DFT results

compound & space group & case & method & remark & result \\
\hline
Rh3InC & Pm-3m & (100) surface & the study of a molecule's splitting in DFT (r2SCAN, on a path from the gas that only a learned potential relaxed) & on the RhIn side of (100) & energy barrier for dissociating gaseous H$_2$ on the surface (r²SCAN) 0.00 eV \\
Mg$_4$Ca$_3$Si$_4$ & No. 139 & (001) face & DFT-r2SCAN & on (001), nearest to Ca and Si & energy barrier for dissociating gaseous H$_2$ on the surface (r²SCAN) 0.47 eV; transition-state energy E$_{TS}$ for dissociative adsorption of H$_2$ (r²SCAN) 0.47 eV; dissociative chemisorption energy of H$_2$ with fragments on neighbouring sites at the r²SCAN level 0.17 eV \\
Ti$_4$GeN$_3$ & No. 194 & (10$\bar{1}$3) face & the study of a molecule's splitting in DFT (r2SCAN, on a path from the gas that only a learned potential relaxed) & on the TiGeN side of (10−13) & energy barrier for dissociating gaseous H$_2$ on the surface (r²SCAN) 0.00 eV \\
Ni$_6$Si$_2$B & No. 189 & (11$\bar{2}$1) face & DFT-r2SCAN & on the NiB side of (11−21), with the saddle 0.64 eV below the gas & energy barrier for dissociating gaseous H$_2$ on the surface (r²SCAN) 0.00 eV \\
Zr$_2$Sb & No. 139 & (001) face & DFT-r2SCAN & - & energy barrier for dissociating gaseous H$_2$ on the surface (r²SCAN) 0.18 eV; dissociation barrier of adsorbed H$_2$ (r2SCAN) 0.49 eV; transition-state energy E$_{TS}$ for dissociative adsorption of H$_2$ (r²SCAN) 0.18 eV; r2SCAN E$_{ads}$(H$_2$, molecular) -0.31 eV; dissociative chemisorption energy of H$_2$ with fragments on neighbouring sites at the r²SCAN level -0.27 eV \\
TaSi$_2$ & No. 139 & (101) face & DFT-r2SCAN & on (101), nearest to Ta & energy barrier for dissociating gaseous H$_2$ on the surface (r²SCAN) 0.08 eV; dissociation barrier of adsorbed H$_2$ (r2SCAN) 0.07 eV; transition-state energy E$_{TS}$ for dissociative adsorption of H$_2$ (r²SCAN) -0.39 eV \\
beta-Mn-type Ag$_2$Pd$_3$S & - & (100) face & DFT-r2SCAN & on (100), with the saddle 0.60 eV below the gas & energy barrier for dissociating gaseous H$_2$ on the surface (r²SCAN) 0.00 eV \\
ZrGeSb & No. 129 & (001) face & DFT-r2SCAN & - & energy barrier for dissociating gaseous H$_2$ on the surface (r²SCAN) 1.02 eV; transition-state energy E$_{TS}$ for dissociative adsorption of H$_2$ (r²SCAN) 1.02 eV; dissociative chemisorption energy of H$_2$ with fragments on neighbouring sites at the r²SCAN level -0.07 eV \\
ThGeSb & No. 129 & (001) face & DFT-r2SCAN & - & energy barrier for dissociating gaseous H$_2$ on the surface (r²SCAN) 0.86 eV; transition-state energy E$_{TS}$ for dissociative adsorption of H$_2$ (r²SCAN) 0.86 eV; dissociative chemisorption energy of H$_2$ with fragments on neighbouring sites at the r²SCAN level -0.07 eV \\
AlGd & No. 63 & (010) face & the study of a molecule's splitting in DFT (r2SCAN, on a path from the gas that only a learned potential relaxed) & - & energy barrier for dissociating gaseous H$_2$ on the surface (r²SCAN) 0.00 eV \\
La3Cu4Ge4 & Immm & (121) surface & DFT-r2SCAN & on (121), with the saddle 0.01 eV below the gas & energy barrier for dissociating gaseous H$_2$ on the surface (r²SCAN) 0.00 eV \\
spinel Rh$_2$CuS$_4$ & - & (100) face & DFT-r2SCAN & on the second side of (100), nearest to Rh and S & energy barrier for dissociating gaseous H$_2$ on the surface (r²SCAN) 0.26 eV; dissociation barrier of adsorbed H$_2$ (r2SCAN) 0.50 eV; transition-state energy E$_{TS}$ for dissociative adsorption of H$_2$ (r²SCAN) 0.26 eV; dissociative chemisorption energy of H$_2$ with fragments on neighbouring sites at the r²SCAN level -0.41 eV \\
TiZrGeSi$_3$ & No. 51 & (001) face & DFT-r2SCAN & on (001), nearest to Ge & energy barrier for dissociating gaseous H$_2$ on the surface (r²SCAN) 0.83 eV; transition-state energy E$_{TS}$ for dissociative adsorption of H$_2$ (r²SCAN) 0.83 eV; dissociative chemisorption energy of H$_2$ with fragments on neighbouring sites at the r²SCAN level -0.07 eV \\
rock-salt CeN & - & (100) face & DFT-r2SCAN & - & energy barrier for dissociating gaseous H$_2$ on the surface (r²SCAN) 0.17 eV; dissociation barrier of adsorbed H$_2$ (r2SCAN) 0.24 eV; transition-state energy E$_{TS}$ for dissociative adsorption of H$_2$ (r²SCAN) 0.17 eV; r2SCAN E$_{ads}$(H$_2$, molecular) -0.07 eV; dissociative chemisorption energy of H$_2$ with fragments on neighbouring sites at the r²SCAN level -0.12 eV \\
ThNi2Ge2 & I4/mmm & (103) surface & DFT-r2SCAN & on (103), nearest to Ni & energy barrier for dissociating gaseous H$_2$ on the surface (r²SCAN) 0.19 eV; dissociation barrier of adsorbed H$_2$ (r2SCAN) 0.37 eV; transition-state energy E$_{TS}$ for dissociative adsorption of H$_2$ (r²SCAN) 0.19 eV; dissociative chemisorption energy of H$_2$ with fragments on neighbouring sites at the r²SCAN level 0.08 eV \\
CrB-type NiB & - & (111) face & DFT-r2SCAN & on (111), nearest to B and Ni & energy barrier for dissociating gaseous H$_2$ on the surface (r²SCAN) 0.35 eV; transition-state energy E$_{TS}$ for dissociative adsorption of H$_2$ (r²SCAN) 0.35 eV \\
NbTiSi$_3$Sb & No. 63 & (010) face & DFT-r2SCAN & on (010), nearest to Sb & energy barrier for dissociating gaseous H$_2$ on the surface (r²SCAN) 1.12 eV; transition-state energy E$_{TS}$ for dissociative adsorption of H$_2$ (r²SCAN) 1.12 eV; dissociative chemisorption energy of H$_2$ with fragments on neighbouring sites at the r²SCAN level 0.33 eV \\
AlFe$_2$B$_2$ MAB phase & - & (111) face & DFT-r2SCAN & on (111), with the saddle 0.43 eV below the gas & energy barrier for dissociating gaseous H$_2$ on the surface (r²SCAN) 0.00 eV \\